Calculated properties

compound & symmetry & case & method & remark & result \\
\hline
F diffusion along the Σ5 (210)[001] symmetric tilt grain boundary in fcc Rh & - & - & DFT-r2SCAN & this method missed its lab check & activation energy including any defect formation (along [001]) 0.77 eV; activation energy including any defect formation (along [1-20]) 1.13 eV; activation energy in the easiest direction minus the bulk's -1.69 eV; activation energy in the easiest direction minus the bulk's, plus the segregation energy -3.06 eV \\
gaseous HfF(NH2) & - & name: amidofluorohafnium & G0W0@ωB97X-D3(BJ)//ωB97X-D3(BJ) & not checked against measurements; the spin-orbit correction may lower a closed shell slightly too much & binding energy of occupied level 7 (counted from the highest, with levels of like energy grouped) 26.4 eV; binding energy of occupied level 8 (counted from the highest, with levels of like energy grouped) 35.0 eV \\
aqueous [Y(C2O4)2(H2O)4]⁻ & - & dodecahedral, singlet, ligand bound by 4 carboxyl O; ligand, in any protonation state: oxalate & ωB97M-V/SMD//B3LYP-D4 with no outer waters & - & HOMO energy -9.624 eV; LUMO energy (may be a diffuse state) 0.583 eV; continuum solvation energy -546.6 kJ/mol; dipole moment (about the center of mass) 32.53 D \\
HfSSe on HfSe2 with the Se plane at the interface (Se-Hf-S upward), AbC CbA stacking & - & atomic planes listed from the bottom, A/B/C for anions, layers strained to share one in-plane unit cell & HSE06-D3(BJ) on r2SCAN+rVV10 geometries & not checked against measurements & electrostatic potential step (vacuum above minus below) 68.5 mV \\
O interstitial near SiO2 on both polar faces of GaN & - & 0.2 Å into the GaN from interface 1, the Ga face, (0001), of GaN against SiO2, bonded to 4 Ga at charge +2, bonded to 3 Ga at charge -2 & HISS & one site in one model; not converged with the cell's size; its depth differs with its charge; the same calculation in HSE06 missed its lab check & effective correlation energy U (charge -1) 0.46 eV \\
amorphous silicon oxycarbide with 9% C and no H (modelled as Si42C10O64) & - & reaction Si-C + HBr → Si-Br + H-C of one molecule with one Si-C bond, at one 1.89 Å bond picked as typical, with the attacked Si bonded to 2 O and 2 C, and the leaving C to 4 Si at angles of 82°, 112° and 120° to the bond, in the product & r2SCAN+rVV10 & the glass is a bond-switching model & Bader charge of the attacked Si 2.91 e; Bader charge of the leaving C -2.08 e; Bader charge of the molecule's Br -0.63 e; Bader charge of the transferred H 0.00 e \\
the aqueous cleavage of the Ge-O bond of GeH2(GeH3)-OH (a cluster model of germanium) by HF with H3O⁺ & - & 3 further explicit waters, etchant at 1 mol/L, its parts already together, associative path & ωB97M-V/SMD//B3LYP-D4 & this method missed its lab check; rough, as its top isn't a saddle & Gibbs energy barrier at 25 °C (largest rise from the reactants or any minimum reached first) 10.9 kJ/mol; log10 of the Eyring rate per bond in s⁻¹ (25 °C, 1 mol/L of preassociated etchant) 10.9 \\
amorphous In-Zn oxide (In:Zn = 5:1) & - & O atom (bonded to 3 In and 1 Zn; 3.03 Å from the defect) at an O vacancy holding one H (charge +1; as H on metal; the missing O was bonded to 2 In and 2 Zn; nearest metals Zn at 1.9 Å, In at 2.2 Å, In at 2.3 Å, Zn at 2.7 Å and In at 3.8 Å) & DFT-r2SCAN & not checked against measurements; a learned potential made the glass; without the cell's charged background, about 0.2 eV higher per unit of positive charge; with the core hole its sign may differ & initial-state O 1s binding-energy shift (relative to its element's mean in the defect-free film) 0.11 eV; initial-state O 1s binding-energy shift (relative to the same atom without the defect) -0.04 eV \\
3C-carborundum & F-43m, No. 216 & point defect Mg_{Si}, 3C polytype, charge -1, spin 1/2, about C3v symmetry, nucleus: Si with 4 C at 1.88 to 1.89 Å, 4.59 Å from the atom with the most spin, mean of 3 alike & DFT-HSE06 & the isotropic part lacks core polarization & isotropic ²⁹Si hyperfine coupling a -2.29 MHz; axial ²⁹Si hyperfine coupling b (A∥ = a + 2b) -1.31 MHz \\
electron-attachment-induced NCO loss from gas-phase V(NCO)4 giving V(NCO)3⁻ & - & - & PBE0-D3(BJ)//ωB97X-D3(BJ) & not checked against measurements & thermochemical threshold energy at 0 K 0.37 eV \\
an As dangling bond (backed by two Ga and one In) with added Cl near the interface of Al2O3 on In0.5Ga0.5As(110) & - & 1.0 Å into the In0.5Ga0.5As from interface 2, the lower (110) face of In0.5Ga0.5As against Al2O3 & HISS & one site in one model; one charge is only metastable; a lower structure may be missing; the passivant doesn't stay bonded at the defect; the defect moves or rebonds away from this site; the same calculation in HSE06 missed its lab check & transition level above valence band of In0.5Ga0.5As (-1/-2) 1.11 eV \\
platinum monosilicide & Pnma, No. 62 & MnP-type, b < a < c, (010)[100] shear, all other stress components relaxed & RPBE & in r2SCAN the structure is unstable, or nearly so, even before it's strained & true shear stress (at 1.4% shear strain) 0.65 GPa; true shear stress (at 3.5% shear strain) 1.55 GPa; true shear stress (at 7% shear strain) 2.77 GPa; true shear stress (at 10.5% shear strain) 3.59 GPa; true shear stress (at 14% shear strain) 4.11 GPa; true shear stress (at 17.5% shear strain) 4.52 GPa \\
gas-phase reaction of Rh(cod)Cp with PH3 giving Rh(PH2)(cod) and cyclopentadiene & - & cod: 1,5-cyclooctadiene & transition-state theory with Eckart tunneling on PW6B95-D3(BJ)//ωB97X-D3(BJ) & the same calculation in ωB97M-V missed its lab check on rates & log10 of the rate constant in cm³ molecule⁻¹ s⁻¹ (100 °C, high-pressure limit) -30.5; log10 of the rate constant in cm³ molecule⁻¹ s⁻¹ (200 °C, high-pressure limit) -27.0; log10 of the rate constant in cm³ molecule⁻¹ s⁻¹ (300 °C, high-pressure limit) -24.6; log10 of the rate constant in cm³ molecule⁻¹ s⁻¹ (400 °C, high-pressure limit) -23.0 \\
trisilylamine adsorbed on Si(110), with one H on each top Si atom & - & coverage 0.80 per nm², intact & rev-vdW-DF2//r2SCAN+rVV10 & not checked against measurements & adsorption energy (negative if bound) -0.39 eV \\
ordered In0.5Al0.5P & P-4m2, No. 115 & point defect Na_{In} & DFT-HSE06 & - & zero phonon line (electron capture at charge -1) 1.41 eV; relaxation energy (electron capture at charge -1) 0.20 eV; mean phonon energy (electron capture at charge -1) 35 meV; lower bound on the Huang Rhys factor (electron capture at charge -1) 5.6; classical barrier to nonradiative capture (electron capture at charge -1) 1.88 eV; emission peak if radiative (electron capture at charge -1) 1.21 eV \\
bare monoclinic ZrO2(-111) & - & C atom (bonded to 2 F and C, and to O of the surface) of intact adsorbed hexafluorobutadiene, coverage 0.75 per nm² & r2SCAN ΔSCF on r2SCAN+rVV10 geometries & its lab check passed, but had no case like this; at best metastable, as a reacted form is lower & core-level C 1s binding energy (from the vacuum level of the adsorbate-free surface, calibrated to one measured line) 295.87 eV \\